DFT results

amorphous Si₃N₄, surface groups: 4.3 NH₂/nm² + 4.3 NH/nm², reaction [C5H9O2]* + Ru(tmm)(CO)3 → [C5H9O2]Ru(tmm)(CO)2* + CO (Ru(tmm)(CO)3 = tricarbonyl(trimethylenemethane)ruthenium) at a full inhibitor layer of pivalic acid (bound by tBuCOOH + NH2* → C5H9O2* + NH3; 3.4 per nm²), less one molecule per cell,, 1.16 nm² cell | HSE06-D3(BJ)//r2SCAN+rVV10 (remark: not checked against measurements; its edge-sharing tetrahedra may be unusually reactive; one patch of a glass that a learned potential made; the slab has a lower form) | transition-state energy (relative to the separated reactants): 1.18 eV | activation barrier (from the adsorbed state): 1.90 eV | reaction energy (from the separated reactants to the adsorbed products): 0.91 eV | reaction energy (from the separated reactants to the separated products): 0.93 eV
cleavage of chlorine from surface-bound SiCl₂CH₃, with SiClCH₃ and Cl both staying adsorbed, on NbSi₂(101̄2) terminated by silicon | harmonic transition-state theory on r2SCAN+rVV10//rev-vdW-DF2 (remark: the same calculation in rev-vdW-DF2 missed its lab check on barriers) | log10 of the forward rate constant in s⁻¹ (200 °C): 9.3 | log10 of the forward rate constant in s⁻¹ (300 °C): 9.9 | log10 of the forward rate constant in s⁻¹ (400 °C): 10.3 | log10 of the backward rate constant in s⁻¹ (300 °C, per site at unit coverages): 5.9